DFT results

- tetragonal Mn₂Co₃Pt₂Ni [I4̄m2]: PBEsol magnetization M 1.04 Bohr magnetons per atom
- cubic Cs₂KMoBr₆ [Fm3̄m]: LDA magnetization M 0.30 Bohr magnetons per atom